| crystal | symmetry | theory | per-atom electron population of the occupied Pd(4d) states | palladium 4d band centre (filled states only, Fermi level at zero) [eV] | per-atom electron population of the occupied Ag(4d) states | silver 4d band centre (filled states only, Fermi level at zero) [eV] | per-atom electron population of the occupied In(5s) states | indium 5s band centre (filled states only, Fermi level at zero) [eV] |
|---|---|---|---|---|---|---|---|---|
| In4AgPd3Sr2 | No. 115 | r²SCAN | 9.4 | -3.00 | 9.8 | -5.29 | 1.3 | -5.63 |